Calculated properties

formula  space group  system  method  remark  result
Sc2ZnO4 spinel  -  +2% biaxial strain in the (001) plane  rev-vdW-DF2  -  computed band gap 3.0 eV
NbTaLiKO6  R3  -  DFT-PBE  -  computed band gap 4.0 eV
NiPtCoFe  Pmmm  -1.5% uniaxial strain along [010]  DFT-PBEsol  -  distance from nickel to the furthest atom in its first coordination sphere 2.591 angstrom; average transverse strain 0.583 %
Cs3RbCo2O5  C2/c  -  DFT (r2SCAN)  -  largest atomic spin magnetic moment 2.810 μ_B
RbN2  I4/mmm  +1.5% biaxial strain in the (100) plane, other dimensions held  DFT (LDA)  without LO-TO splitting  highest phonon wavenumber at q = 0 (without LO–TO splitting) 1942 cm^-1
TaZr  P-3m1  -  EAM (force field)  doubtful: it relaxed to a cell whose proportions differ from the given one's by over 8%; without LO-TO splitting  highest phonon wavenumber at q = 0 (without LO–TO splitting) 178 cm^-1
InB5N6  P3m1  -  PBE+D3(BJ)  -  ρ_calc 3.285 g cm⁻³; average nearest-neighbour interatomic distance 1.623 angstrom; length of lattice vector a 2.550 angstrom; lattice constant c 22.70 angstrom; average nearest-neighbor distance at the 3-coordinate In site 2.374 angstrom
TiZr2HfSe8  I-42m  -  DFT-PBEsol  -  computed band gap 0.2 eV
Zn2Mg2CaBa  Amm2  -  MACE-MPA-0 (machine-learned potential)  -  volume 26 Å³/atom
Sn2CuAg2Ni3  Pm  +1% biaxial strain in the (010) plane  DFT-PBEsol  -  volume 15 Å³/atom
ordered In0.5Ga0.5Se  -  2D sheet, +1% biaxial strain in its plane  PBE+D3(BJ)  -  electron affinity (EA) 4.0 eV
HfSSe  R3m  on the lattice of ReSSe  PBE+D3(BJ)  -  average nearest-neighbour interatomic distance 2.528 angstrom; average nearest-neighbor distance at the 6-coordinate Hf site 2.565 angstrom
CrTe2  Pa-3  spins ferromagnetic  DFT-PBEsol  -  length of lattice vector a 6.481 angstrom; ρ_calc 7.496 g cm⁻³; average nearest-neighbour interatomic distance 2.670 angstrom
AlNbO4  Imm2  -  DFT-PBEsol  -  volume 17 Å³/atom
RuRhAl  Pmmm  -  DFT-PBEsol  -  computed band gap 0.0 eV
Ti2HfSi3  Cmmm  at 12 GPa  DFT-PBEsol  -  length of lattice vector a 3.634 angstrom; unit cell dimension b 4.119 angstrom; lattice constant c 11.21 angstrom; ρ_calc 7.096 g cm⁻³; average nearest-neighbour interatomic distance 2.583 angstrom; minimum first-shell distance around Ti 2.560 angstrom
TaNb2N3  R32  -2% biaxial strain in the (0001) plane  DFT-PBEsol  -  relative change in the (0001) interplanar spacing 0.780 %
GeSb2Te4  -  2D sheet, +2% uniaxial strain along a shortest lattice vector  DFT (LDA)  -  computed band gap 0.1 eV
ordered Sc0.6Al0.4N  C2/m  +3% biaxial strain in the (100) plane, other dimensions held  DFT (r2SCAN)  -  average electron effective mass 0.39 m_0
Zn3Hg5S7Se  P3m1  -0.5% biaxial strain in the (11-20) plane  PET-MAD-S 1.6 (machine-learned potential)  -  volume 24 Å³/atom
In2AlP3  P-3m1  P3m1 order with 17% unlike pairs  LAK  -  density of states within about 0.4 eV of the Fermi energy 0.327 states/eV per atom
NiCuRu2  Pmmm  +3% biaxial strain in the (001) plane, other dimensions held  PW91  -  density of states within about 0.2 eV of the Fermi energy 1.252 states/eV per atom; mean magnitude of the group velocity on the Fermi surface 3.157 10⁵ m/s
Rh4ZnCaO8  F-43m  -  MACE-MPA-0 (machine-learned potential)  -  lowest zone-center optical phonon frequency (negative if imaginary) 127.8 cm^-1
PtTiSi4  Amm2  -  RPBE  -  density of states within about 0.2 eV of the Fermi energy 0.510 states/eV per atom